First-principles data

When the (0001) surface of BiGeTe3 (R-3) is calculated with r2SCAN+D4, the ionization energy is 5.25 eV.

We ran r²SCAN on the (02-21) surface of Sr3PrMg8(PO4)8 (P3) and found that its surface energy is 0.55 J/m2.